[RPBE//rev-vdW-DF2] adsorbed CH3 on Cu(111) (remark: the same calculation in rev-vdW-DF2 missed its lab check): E_ads (negative if bound) = -1.05 eV, formation energy ΔE_f with respect to gaseous CH4 and H2 = 1.32 eV
[r2SCAN+rVV10] freestanding (011)-oriented monoclinic HfO2 (P21/c) thin film with a thickness of 8 cation layers, adsorbate-free (remark: this method missed its lab check): relative change in interlayer spacing from the bulk value for cation layers 1 and 2 (layer 1 at the surface, mean of the two faces) = -17.8 %, relative change in interlayer spacing from the bulk value for cation layers 2 and 3 (layer 1 at the surface, mean of the two faces) = 6.2 %, relative change in interlayer spacing from the bulk value for cation layers 3 and 4 (layer 1 at the surface, mean of the two faces) = -3.4 %, relative change in interlayer spacing from the bulk value for cation layers 4 and 5 (layer 1 at the surface, mean of the two faces) = 1.7 %
[RPBE//r2SCAN+rVV10] (001) SnF4, reaction Sn(PMe3)2* + 4 F* → Sn vacancy + SnF4(PMe3)2(g) at a top Sn atom (originally bonded to 6 F), cell area 1.65 nm² (remark: not checked against measurements; a state may be metastable): E_des of the etch product = 1.07 eV
[DFT (r2SCAN)] glassy InGaZnO4, O atom (bonded to 1 In, 1 Ga and 2 Zn; 2.64 Å from the defect) at an O vacancy (charge +2; the missing O was bonded to 1 In and 2 Ga; nearest metals In at 2.1 Å, Ga at 2.6 Å, Ga at 2.7 Å, Ga at 2.8 Å and Zn at 3.0 Å) (remark: such values missed their lab check; a learned potential made the glass; includes a lasting rearrangement of the glass): ¹⁷O C_Q = 2.27 MHz, η_Q = 0.54